Relaxed structures from a DFT study of Co substituting for Al at the coincidence interface of Al-terminated θ-CuAl2(001) with O-terminated α-quartz SiO2(0001)

They can include metastable forms and reference structures, such as a clean host or a free molecule. Learned potentials proposed many of the starting structures, and made any amorphous part.

A slab (Al59CoCu30O60Si25, net moment 2.9 μB), relaxed in r2SCAN with the first 33 atoms held:
175
Lattice="6.0007 6.0007 0 -12.0015 6.0007 0 0 0 34.44" pbc="T T F"
Si 0.973 8.276 14.96
Si -8.948 5.575 15.169
Si -3.844 6.82 15.224
Si -0.735 3.488 15.343
Si -7.188 10.127 15.366
O -0.461 8.734 15.455
O -10.153 6.341 15.935
O -2.442 6.659 16.078
O 3.544 3.689 16.25
O -8.274 4.513 16.232
O -5.091 6.608 16.162
O 2.003 7.923 16.155
O 0.512 3.317 16.334
O -2.027 3.926 16.295
Al -1.923 8.589 16.326
O -5.868 10.186 16.315
Al -11.251 5.637 17.222
Cu -9.641 8.009 17.177
Al -3.192 2.905 17.411
Al -2.028 5.475 17.397
Cu 2.129 6.307 17.576
Al 0.736 4.32 17.81
Al -5.433 6.169 17.845
Al 3.356 4.197 17.956
Al -7.807 4.883 18.028
Cu -5.854 8.768 18.124
Cu 0.384 1.928 18.578
Cu -5.693 3.621 18.627
Al 4.371 6.695 18.581
Al -0.073 6.829 18.58
Al -7.758 7.617 18.769
Cu -3.624 4.786 19.001
Al -4.044 9.908 18.999
O -8.614 7.801 6.536
O -3.51 9.718 6.497
O -0.25 0.692 6.577
O -3.258 3.974 6.57
O 1.536 5.704 6.676
O -10.898 6.521 7.417
O -6.271 7.831 7.603
O -2.167 4.121 7.752
O 2.664 5.834 7.82
Si -4.079 9.256 7.903
Si -7.912 7.769 7.985
Si -3.75 4.032 8.111
O -5.755 9.101 8.08
Si -0.338 0.581 8.188
Si 1.136 5.422 8.217
O -3.46 7.809 8.329
O -4.453 5.334 8.733
O -4.354 2.752 8.836
O 0.854 3.965 8.794
O -8.238 6.422 8.816
O 5.197 5.304 8.985
O -8.243 9 8.992
O -0.688 1.846 9.105
O 0.286 6.515 9.058
O -3.825 10.298 9.143
Si -3.896 6.706 9.398
Si -0.031 3.113 9.84
Si -7.515 10.152 9.836
Si -8.954 5.437 9.857
Si 0.895 7.782 9.874
O -2.594 6.33 10.286
O -1.212 4.038 10.409
O -5.055 7.264 10.377
O -7.797 4.744 10.748
O 3.327 4.898 10.692
O -0.26 8.585 10.656
O -9.931 6.253 10.877
O 1.957 7.188 10.934
O -6.458 9.518 10.894
O 0.881 2.592 11.074
Si -1.94 5.21 11.224
Si -5.688 8.237 11.475
Si -6.909 3.723 11.59
Si 2.694 5.968 11.694
Si -10.466 7.372 11.905
O -3.11 4.445 12.044
O -0.888 5.974 12.183
O -6.726 7.332 12.338
O -5.743 4.555 12.35
O -4.514 8.784 12.454
O 1.604 5.121 12.566
O 3.804 6.695 12.606
O -1.88 9.012 12.704
O -9.253 7.947 12.833
O 0.415 0.738 12.906
Si -4.315 4.62 13.086
Si 0.266 5.691 13.27
Si -3.319 9.238 13.385
Si -7.78 7.762 13.475
Si -1.006 0.797 13.673
O -4.026 6.045 13.836
O -9.487 4.76 13.883
O 0.761 7.035 13.976
O -7.144 9.103 14.12
O -4.252 3.469 14.194
O -0.4 4.701 14.352
O -1.114 2.177 14.515
O -7.86 6.65 14.663
O 4.764 5.63 14.764
O -3.393 8.397 14.84
Cu -1.886 8.474 18.866
Cu -9.758 6.344 19.186
Cu -1.038 4.284 19.518
Cu -4.087 7.4 19.543
Cu 2.045 7.706 19.574
Cu -7.037 10.343 19.695
Al -2.116 6.322 20.631
Al 0.923 5.445 20.781
Al -6.021 8.326 20.847
Al -0.207 2.301 20.896
Al 2.84 3.495 20.923
Al -5.141 5.419 20.855
Al -0.097 8.406 20.87
Al -3.132 3.512 21.051
Al 3.9 6.297 21.065
Al -7.972 6.362 21.053
Al -2.883 9.202 21.125
Al -4.91 11.147 21.144
Cu -10.102 7.361 21.893
Cu -1.048 4.417 22.019
Cu 1.913 7.394 22.021
Cu -7.004 4.37 22.082
Cu -4.035 7.304 22.102
Cu -7.037 10.303 22.11
Al 0.973 3.376 23.202
Al -8.066 8.287 23.233
Al -0.118 0.393 23.263
Al -2.015 2.311 23.251
Al -9.1 5.295 23.301
Al -3.116 5.282 23.284
Al 2.859 5.254 23.302
Al -6.099 6.398 23.304
Al -0.076 6.421 23.287
Al -4.999 9.349 23.328
Al -5.075 3.35 23.384
Al -1.951 8.294 23.451
Cu -1.06 4.327 24.426
Cu -10.096 7.339 24.427
Cu 1.982 7.312 24.421
Cu -7.088 4.393 24.512
Cu -4.079 7.315 24.511
Cu -7.063 10.306 24.488
Co -0.26 8.128 25.464
Al -0.119 2.301 25.607
Al -3.133 3.376 25.577
Al 2.853 3.373 25.631
Al 0.95 5.315 25.605
Al -8.056 6.433 25.644
Al -1.958 6.402 25.649
Al 4.005 6.375 25.612
Al -5.029 5.256 25.651
Al -6.117 8.287 25.679
Al -3.11 9.371 25.694
Al -5.03 11.286 25.651
Cu 1.966 7.299 26.826
Cu -1.077 4.334 26.9
Cu -7.106 4.382 26.92
Cu -10.106 7.335 26.921
Cu -7.088 10.339 26.934
Cu -4.048 7.317 26.982
Al -5.103 3.272 27.683
Al -3.228 5.128 27.827
Al -0.061 6.409 27.845
Al -1.845 8.226 27.785
Al -0.214 0.454 27.857
Al -2.061 2.313 27.873
Al 0.985 3.421 27.883
Al -9.19 5.246 27.887
Al 2.82 5.255 27.859
Al -6.173 6.445 27.88
Al -8.042 8.278 27.9
Al -5.014 9.407 27.922

A slab (Al59CoCu30O60Si25, net moment 2.8 μB), relaxed in r2SCAN with the first 33 atoms held:
175
Lattice="6.0007 6.0007 0 -12.0015 6.0007 0 0 0 34.44" pbc="T T F"
Si 0.973 8.276 14.96
Si -8.948 5.575 15.169
Si -3.844 6.82 15.224
Si -0.735 3.488 15.343
Si -7.188 10.127 15.366
O -0.461 8.734 15.455
O -10.153 6.341 15.935
O -2.442 6.659 16.078
O 3.544 3.689 16.25
O -8.274 4.513 16.232
O -5.091 6.608 16.162
O 2.003 7.923 16.155
O 0.512 3.317 16.334
O -2.027 3.926 16.295
Al -1.923 8.589 16.326
O -5.868 10.186 16.315
Al -11.251 5.637 17.222
Cu -9.641 8.009 17.177
Al -3.192 2.905 17.411
Al -2.028 5.475 17.397
Cu 2.129 6.307 17.576
Al 0.736 4.32 17.81
Al -5.433 6.169 17.845
Al 3.356 4.197 17.956
Al -7.807 4.883 18.028
Cu -5.854 8.768 18.124
Cu 0.384 1.928 18.578
Cu -5.693 3.621 18.627
Al 4.371 6.695 18.581
Al -0.073 6.829 18.58
Al -7.758 7.617 18.769
Cu -3.624 4.786 19.001
Al -4.044 9.908 18.999
O -8.611 7.806 6.535
O -3.503 9.716 6.499
O -0.25 0.682 6.576
O -3.262 3.976 6.569
O 1.542 5.706 6.675
O -10.898 6.517 7.415
O -6.269 7.832 7.604
O -2.165 4.128 7.745
O 2.668 5.834 7.821
Si -4.076 9.255 7.904
Si -7.91 7.77 7.985
Si -3.746 4.032 8.112
O -5.753 9.102 8.079
Si -0.338 0.58 8.187
Si 1.139 5.425 8.216
O -3.461 7.806 8.329
O -4.452 5.331 8.737
O -4.34 2.749 8.843
O 0.856 3.968 8.793
O -8.239 6.422 8.811
O 5.199 5.307 8.993
O -8.24 9 8.993
O -0.687 1.85 9.097
O 0.288 6.518 9.054
O -3.821 10.296 9.145
Si -3.896 6.705 9.399
Si -0.031 3.115 9.837
Si -7.515 10.153 9.839
Si -8.953 5.439 9.856
Si 0.897 7.782 9.875
O -2.597 6.332 10.292
O -1.214 4.041 10.402
O -5.059 7.264 10.375
O -7.794 4.749 10.749
O 3.324 4.896 10.692
O -0.26 8.589 10.65
O -9.931 6.254 10.875
O 1.95 7.184 10.941
O -6.459 9.519 10.897
O 0.878 2.592 11.072
Si -1.938 5.21 11.224
Si -5.687 8.236 11.476
Si -6.907 3.726 11.587
Si 2.693 5.964 11.697
Si -10.466 7.373 11.903
O -3.104 4.443 12.048
O -0.882 5.973 12.18
O -5.738 4.555 12.346
O -6.724 7.332 12.34
O -4.511 8.783 12.452
O 1.607 5.116 12.573
O 3.806 6.692 12.606
O -1.877 9.015 12.703
O -9.252 7.948 12.83
O 0.416 0.739 12.905
Si -4.312 4.619 13.086
Si 0.267 5.689 13.272
Si -3.317 9.238 13.383
Si -7.78 7.763 13.475
Si -1.005 0.797 13.673
O -4.025 6.045 13.836
O -9.487 4.76 13.883
O 0.761 7.034 13.976
O -7.145 9.104 14.12
O -4.252 3.468 14.194
O -0.401 4.702 14.353
O -1.113 2.177 14.514
O -7.862 6.651 14.662
O 4.766 5.63 14.765
O -3.392 8.397 14.838
Cu -1.888 8.47 18.865
Cu -9.749 6.338 19.174
Cu -1.024 4.263 19.518
Cu -4.091 7.402 19.54
Cu 2.042 7.703 19.578
Cu -7.025 10.361 19.712
Al -2.116 6.309 20.623
Al 0.972 5.426 20.737
Al -0.139 2.296 20.913
Al -5.114 5.415 20.867
Al -6.016 8.347 20.855
Al -0.097 8.399 20.877
Al -3.09 3.511 21.033
Al 2.89 3.478 20.958
Al 3.932 6.303 21.086
Al -7.972 6.395 21.081
Al -2.879 9.23 21.11
Al -4.903 11.185 21.157
Cu -0.998 4.391 22.006
Cu -10.071 7.372 21.977
Cu 1.934 7.397 22.021
Cu -6.994 4.38 22.084
Cu -4.043 7.33 22.084
Cu -7.01 10.319 22.16
Al 1.02 3.382 23.246
Al -3.027 5.345 23.235
Al -0.063 6.39 23.218
Al -0.073 0.401 23.34
Al -1.974 2.316 23.255
Al -4.974 3.444 23.274
Al -9.08 5.314 23.342
Al 2.9 5.268 23.342
Al -6.085 6.418 23.311
Al -8.037 8.307 23.314
Al -4.981 9.376 23.343
Al -1.963 8.26 23.387
Cu -1.015 4.356 24.424
Cu 1.968 7.361 24.41
Cu -7.03 4.348 24.498
Cu -4.04 7.339 24.49
Cu -10.048 7.353 24.53
Cu -7.029 10.328 24.567
Al -0.066 2.338 25.638
Al -3.071 3.415 25.564
Al -4.979 5.277 25.615
Al 1.011 5.285 25.594
Al 4.002 6.423 25.631
Al -0.131 8.22 25.584
Al -7.981 6.396 25.676
Al -6.056 8.292 25.698
Al -3.129 9.393 25.674
Al 2.958 3.359 25.785
Al -2.087 6.272 25.776
Al -5.027 11.359 25.789
Cu 1.937 7.333 26.816
Cu -7.086 4.306 26.904
Cu -1.036 4.34 26.91
Cu -4.015 7.328 26.961
Cu -10.033 7.375 27.077
Cu -7.032 10.37 27.061
Co -3.472 4.879 27.503
Al -0.375 0.709 27.892
Al 1.048 3.544 27.919
Al 2.899 5.397 27.946
Al -0.013 6.347 27.944
Al -7.69 8.025 27.927
Al -1.897 8.204 27.891
Al -5.118 3.262 27.956
Al -9.094 5.251 27.953
Al -4.914 9.39 27.963
Al -2.316 2.596 28.073
Al -5.79 6.087 28.101

A slab (Al59CoCu30O60Si25, net moment 3 μB), relaxed in r2SCAN with the first 33 atoms held:
175
Lattice="6.0007 6.0007 0 -12.0015 6.0007 0 0 0 34.44" pbc="T T F"
Si 0.973 8.276 14.96
Si -8.948 5.575 15.169
Si -3.844 6.82 15.224
Si -0.735 3.488 15.343
Si -7.188 10.127 15.366
O -0.461 8.734 15.455
O -10.153 6.341 15.935
O -2.442 6.659 16.078
O 3.544 3.689 16.25
O -8.274 4.513 16.232
O -5.091 6.608 16.162
O 2.003 7.923 16.155
O 0.512 3.317 16.334
O -2.027 3.926 16.295
Al -1.923 8.589 16.326
O -5.868 10.186 16.315
Al -11.251 5.637 17.222
Cu -9.641 8.009 17.177
Al -3.192 2.905 17.411
Al -2.028 5.475 17.397
Cu 2.129 6.307 17.576
Al 0.736 4.32 17.81
Al -5.433 6.169 17.845
Al 3.356 4.197 17.956
Al -7.807 4.883 18.028
Cu -5.854 8.768 18.124
Cu 0.384 1.928 18.578
Cu -5.693 3.621 18.627
Al 4.371 6.695 18.581
Al -0.073 6.829 18.58
Al -7.758 7.617 18.769
Cu -3.624 4.786 19.001
Al -4.044 9.908 18.999
O -8.612 7.803 6.537
O -3.505 9.715 6.499
O -0.249 0.683 6.576
O -3.263 3.974 6.569
O 1.545 5.705 6.676
O -10.896 6.517 7.416
O -6.269 7.832 7.604
O -2.166 4.127 7.744
O 2.67 5.833 7.824
Si -4.077 9.254 7.904
Si -7.91 7.769 7.986
Si -3.747 4.031 8.113
O -5.753 9.101 8.08
Si -0.337 0.579 8.187
Si 1.141 5.424 8.216
O -3.46 7.805 8.329
O -4.452 5.33 8.737
O -4.34 2.749 8.844
O 0.855 3.966 8.791
O -8.238 6.421 8.813
O 5.2 5.305 8.991
O -8.241 8.999 8.994
O -0.686 1.848 9.099
O 0.29 6.517 9.055
O -3.821 10.295 9.145
Si -3.896 6.704 9.399
Si -0.03 3.114 9.836
Si -7.515 10.152 9.839
Si -8.953 5.438 9.856
Si 0.897 7.781 9.876
O -2.595 6.331 10.291
O -1.213 4.039 10.403
O -5.057 7.264 10.376
O -0.261 8.588 10.65
O 3.324 4.897 10.691
O -7.795 4.749 10.75
O -9.932 6.253 10.875
O 1.949 7.184 10.943
O -6.46 9.518 10.897
O 0.88 2.592 11.072
Si -1.937 5.209 11.224
Si -5.686 8.236 11.476
Si -6.907 3.725 11.588
Si 2.694 5.964 11.697
Si -10.466 7.373 11.903
O -3.103 4.443 12.048
O -0.881 5.972 12.179
O -5.737 4.554 12.346
O -6.722 7.331 12.341
O -4.51 8.784 12.452
O 1.608 5.116 12.575
O 3.807 6.692 12.605
O -1.876 9.014 12.703
O -9.251 7.947 12.829
O 0.416 0.74 12.905
Si -4.311 4.619 13.085
Si 0.268 5.689 13.272
Si -3.316 9.238 13.383
Si -7.779 7.762 13.475
Si -1.005 0.797 13.673
O -4.025 6.045 13.836
O -9.486 4.76 13.883
O 0.761 7.034 13.977
O -7.144 9.104 14.12
O -4.252 3.468 14.194
O -0.402 4.703 14.353
O -1.113 2.177 14.514
O -7.861 6.651 14.663
O 4.766 5.63 14.765
O -3.392 8.397 14.839
Cu -1.882 8.472 18.868
Cu -9.752 6.347 19.195
Cu -1.037 4.27 19.505
Cu -4.09 7.402 19.532
Cu 2.037 7.695 19.581
Cu -7.032 10.355 19.693
Al -2.13 6.314 20.613
Al 0.932 5.456 20.775
Al -6.023 8.333 20.844
Al -0.2 2.298 20.905
Al 2.847 3.525 20.926
Al -5.133 5.423 20.856
Al -0.103 8.404 20.876
Al -3.111 3.509 21.025
Al 3.885 6.308 21.079
Al -7.949 6.366 21.065
Al -2.875 9.215 21.115
Al -4.9 11.158 21.142
Cu -10.082 7.383 21.873
Cu -1.034 4.415 21.992
Cu 1.905 7.419 22.036
Cu -6.995 4.368 22.11
Cu -4.042 7.322 22.096
Cu -7.028 10.323 22.104
Al -0.1 0.415 23.245
Al 0.998 3.41 23.197
Al -3.045 5.337 23.244
Al -8.029 8.298 23.224
Al -2.001 2.331 23.255
Al -4.982 3.441 23.3
Al -9.069 5.278 23.31
Al 2.835 5.3 23.338
Al 0.006 6.334 23.343
Al -6.067 6.399 23.333
Al -4.985 9.362 23.317
Al -1.924 8.258 23.395
Cu -1.024 4.33 24.413
Cu -10.045 7.334 24.384
Cu -7.019 4.348 24.549
Cu -4.018 7.345 24.52
Cu 2 7.391 24.451
Cu -7.037 10.325 24.465
Al -0.06 2.312 25.552
Al -3.081 3.435 25.615
Al 2.81 3.457 25.565
Co 1.125 5.238 25.551
Al -8.006 6.424 25.631
Al -1.916 6.358 25.597
Al 3.993 6.379 25.606
Al -4.996 11.307 25.601
Al -4.997 5.33 25.726
Al -6.1 8.306 25.666
Al -0.024 8.274 25.655
Al -3.08 9.405 25.732
Cu -1.055 4.284 26.842
Cu -10.061 7.363 26.851
Cu 2.041 7.413 26.898
Cu -7.065 10.364 26.888
Cu -7.041 4.344 27.019
Cu -4.045 7.374 26.991
Al 0.083 6.226 27.69
Al -1.848 2.203 27.835
Al 1.016 3.462 27.773
Al 2.81 5.273 27.766
Al -1.792 8.086 27.833
Al -0.021 0.333 27.925
Al -4.885 3.479 27.889
Al -9.15 5.327 27.89
Al -3.032 5.301 27.895
Al -6.261 6.56 27.88
Al -8.125 8.413 27.909
Al -4.996 9.487 27.895

A slab (Al59CoCu30O60Si25, net moment 2.8 μB), relaxed in r2SCAN with the first 33 atoms held:
175
Lattice="6.0007 6.0007 0 -12.0015 6.0007 0 0 0 34.44" pbc="T T F"
Si 0.973 8.276 14.96
Si -8.948 5.575 15.169
Si -3.844 6.82 15.224
Si -0.735 3.488 15.343
Si -7.188 10.127 15.366
O -0.461 8.734 15.455
O -10.153 6.341 15.935
O -2.442 6.659 16.078
O 3.544 3.689 16.25
O -8.274 4.513 16.232
O -5.091 6.608 16.162
O 2.003 7.923 16.155
O 0.512 3.317 16.334
O -2.027 3.926 16.295
Al -1.923 8.589 16.326
O -5.868 10.186 16.315
Al -11.251 5.637 17.222
Cu -9.641 8.009 17.177
Al -3.192 2.905 17.411
Al -2.028 5.475 17.397
Cu 2.129 6.307 17.576
Al 0.736 4.32 17.81
Al -5.433 6.169 17.845
Al 3.356 4.197 17.956
Al -7.807 4.883 18.028
Cu -5.854 8.768 18.124
Cu 0.384 1.928 18.578
Cu -5.693 3.621 18.627
Al 4.371 6.695 18.581
Al -0.073 6.829 18.58
Al -7.758 7.617 18.769
Cu -3.624 4.786 19.001
Al -4.044 9.908 18.999
O -8.611 7.802 6.537
O -3.504 9.714 6.499
O -0.25 0.681 6.575
O -3.264 3.973 6.569
O 1.544 5.705 6.674
O -10.897 6.514 7.414
O -6.268 7.832 7.605
O -2.166 4.127 7.744
O 2.669 5.834 7.822
Si -4.076 9.254 7.904
Si -7.909 7.768 7.986
Si -3.747 4.031 8.113
O -5.753 9.102 8.079
Si -0.337 0.578 8.186
Si 1.14 5.424 8.215
O -3.46 7.805 8.329
O -4.452 5.331 8.737
O -4.34 2.749 8.845
O 0.856 3.967 8.792
O -8.238 6.42 8.813
O 5.198 5.305 8.991
O -8.24 8.999 8.993
O -0.684 1.848 9.098
O 0.289 6.518 9.053
O -3.82 10.295 9.145
Si -3.895 6.704 9.399
Si -0.03 3.114 9.836
Si -7.515 10.151 9.839
Si -8.952 5.438 9.857
Si 0.896 7.781 9.876
O -2.595 6.33 10.291
O -1.213 4.038 10.403
O -5.057 7.263 10.376
O -7.794 4.748 10.75
O 3.325 4.895 10.693
O -0.261 8.587 10.651
O -9.932 6.253 10.875
O 1.949 7.181 10.942
O -6.458 9.518 10.896
O 0.881 2.592 11.072
Si -1.937 5.208 11.224
Si -5.686 8.236 11.476
Si -6.907 3.724 11.588
Si 2.694 5.963 11.697
Si -10.465 7.373 11.903
O -3.103 4.443 12.048
O -0.881 5.971 12.179
O -5.737 4.554 12.346
O -6.723 7.331 12.34
O -4.51 8.783 12.452
O 1.608 5.115 12.575
O 3.806 6.693 12.605
O -1.876 9.014 12.703
O -9.251 7.947 12.829
O 0.416 0.739 12.904
Si -4.311 4.619 13.086
Si 0.268 5.689 13.272
Si -3.316 9.238 13.384
Si -7.779 7.762 13.475
Si -1.005 0.797 13.672
O -4.025 6.045 13.836
O -9.486 4.76 13.882
O 0.761 7.035 13.976
O -7.144 9.104 14.12
O -4.252 3.469 14.194
O -0.402 4.704 14.354
O -1.113 2.177 14.513
O -7.861 6.65 14.663
O 4.766 5.63 14.764
O -3.392 8.397 14.839
Cu -1.885 8.472 18.869
Cu -9.755 6.346 19.196
Cu -1.044 4.26 19.494
Cu -4.09 7.401 19.533
Cu 2.032 7.696 19.588
Cu -7.031 10.354 19.69
Al -2.13 6.303 20.631
Al 0.923 5.443 20.768
Al -6.03 8.33 20.837
Al -0.23 2.263 20.878
Al 2.855 3.505 20.904
Al -5.148 5.415 20.852
Al -0.124 8.382 20.887
Al -3.137 3.518 21.049
Al 3.852 6.29 21.059
Al -7.959 6.356 21.06
Al -2.891 9.192 21.129
Al -4.902 11.148 21.143
Cu -10.095 7.373 21.861
Cu -1.035 4.378 21.971
Cu 1.875 7.404 22.047
Cu -7.006 4.346 22.106
Cu -4.071 7.307 22.088
Cu -7.032 10.321 22.104
Al -0.106 0.407 23.245
Al -2.017 2.309 23.239
Al 1.01 3.375 23.152
Al -8.044 8.303 23.216
Al -4.974 3.466 23.318
Al -9.079 5.279 23.309
Al 2.857 5.289 23.322
Al -2.997 5.388 23.323
Al -6.093 6.403 23.307
Al -0.123 6.376 23.263
Al -5.004 9.368 23.316
Al -1.994 8.245 23.457
Cu -0.988 4.291 24.373
Cu -10.052 7.341 24.391
Cu 1.967 7.381 24.445
Cu -7.028 4.372 24.533
Cu -4.081 7.373 24.51
Cu -7.065 10.35 24.484
Co -1.769 6.465 25.42
Al -0.083 2.268 25.557
Al 2.865 3.398 25.607
Al -3.071 3.464 25.559
Al 0.97 5.348 25.588
Al -8.024 6.417 25.63
Al 3.977 6.407 25.637
Al -5.009 11.321 25.629
Al -4.98 5.329 25.654
Al -6.146 8.325 25.674
Al -0.126 8.252 25.666
Al -3.094 9.409 25.695
Cu -1.005 4.308 26.788
Cu -10.072 7.364 26.88
Cu -4.132 7.411 26.927
Cu 1.948 7.381 26.917
Cu -7.078 10.379 26.933
Cu -7.037 4.319 26.995
Al -2.939 5.438 27.654
Al -0.156 0.475 27.85
Al -1.999 2.343 27.847
Al -4.802 3.567 27.815
Al -0.143 6.34 27.823
Al -1.966 8.123 27.782
Al 0.988 3.415 27.855
Al -9.114 5.329 27.905
Al 2.806 5.268 27.858
Al -6.205 6.455 27.871
Al -8.045 8.319 27.893
Al -4.966 9.517 27.883
